First-principles data

DFT-HSE06 gives a (11-20)-oriented ordered CdS₀.₅Se₀.₅ surface (P3m1, trigonal) (4.3-Å-thick slab) a VBM depth below vacuum of 6.63 eV.
DFT-PBEsol gives a (110)-oriented chalcopyrite NaPN₂ surface (7.0-Å-thick slab) a VBM depth below vacuum of 5.22 eV.